β phase of the clean GaAs(001)-c(4×4) surface, neutral O atom on As's site, 1.28 nm² cell by r²SCAN+rVV10 (remark: includes a rearrangement of the surface) => average bond length between O and its host neighbors in the fourth atomic layer 2.10 angstrom